First-principles data

trigonal GaIn₃SSe₃ [P3m1], V_Ga⁰ center, 32 atoms per supercell by r2SCAN+D4 -> maximum atom-resolved spin moment 0.085 μB
LiFeF4 [Cmmm], (100) surface, 9.7 Å film by DFT-PBEsol (remark: not the ground state) -> maximum atom-resolved spin moment 3.975 μB
orthorhombic GeO₄Si [Cmmm], N_O center (next to 2 Ge and 1 Si), doped with 12.5% nitrogen and biaxially strained by -1% in the (001) plane (tetragonal {001}) by DFT-PBEsol (remark: doubtful) -> maximum atom-resolved spin moment 0.535 μB
Li6VCl8 [Fm-3m] by DFT-r2SCAN -> maximum atom-resolved spin moment 2.642 μB
HgMnO3 [Pm-3m] by DFT-r2SCAN -> maximum atom-resolved spin moment 2.430 μB
rutile-type F₂Mn by PBEsol+U -> maximum atom-resolved spin moment 4.675 μB [measured: ordered moment 5 μB (rutile, for Mn)]
rhombohedral AsHf₁₂S₂₀Se₃ [R3] by DFT (LDA) (remark: doubtful) -> maximum atom-resolved spin moment 0.000 μB
rhombohedral CrLiSSe(112̄0) slab [R3m], t_film = 5.4 Å by AM05 -> maximum atom-resolved spin moment 2.804 μB
MnSbSe₃, freestanding sheet by DFT-PBE (remark: not the ground state) -> maximum atom-resolved spin moment 3.137 μB
CrOBr [Pmmn], sheet, 2 layers by DFT (LDA) -> maximum atom-resolved spin moment 2.397 μB
Fe3CoPtNi [P3m1] by DFT (LDA) -> maximum atom-resolved spin moment 2.512 μB
trigonal CrNiSe₂ [P3̄m1] by DFT-HSE06 -> maximum atom-resolved spin moment 3.260 μB
stranskiite (As₂CuO₈Zn₂) by DFT-PBEsol -> maximum atom-resolved spin moment 0.608 μB
rhombohedral CrNaSe₂ [R3̄m] by DFT-PBEsol -> maximum atom-resolved spin moment 2.794 μB [measured: ordered moment 2.3 μB (for Cr, neutron diffraction)]
triclinic CuF₆Sn [P1̄] by LDA+U -> maximum atom-resolved spin moment 0.806 μB
cubic BaFeO₃ [Pm3̄m] by HSEsol -> maximum atom-resolved spin moment 3.470 μB
monoclinic Al₂InN₄Sc [P2/m], V_Sc⁰ center, 32 atoms per supercell by DFT-PBEsol -> maximum atom-resolved spin moment 0.098 μB
rhombohedral MnSe₅Zn₄(112̄0) slab [R3m], t_film = 8.2 Å by AM05 -> maximum atom-resolved spin moment 4.698 μB
orthorhombic F₄FeMg(100) slab [Cmmm], t_film = 13.3 Å by DFT-r2SCAN -> maximum atom-resolved spin moment 3.405 μB
rutile CrO2 [P42/mnm], (001) surface, 4.4 Å film by WC -> maximum atom-resolved spin moment 3.426 μB
rhombohedral AlGaO₆Ti₂ [R3] by DFT-HSE06 -> maximum atom-resolved spin moment 0.708 μB
HfZrSi2O8 [I-4m2], Ta substituting for Hf, 1 in 4 by DFT-PBE (remark: doubtful) -> maximum atom-resolved spin moment 0.451 μB
BaMoAs2O8 [C2/m] by DFT-PBEsol -> maximum atom-resolved spin moment 1.545 μB
TiIrBr6 [C2/c] by rev-vdW-DF2 -> maximum atom-resolved spin moment 0.841 μB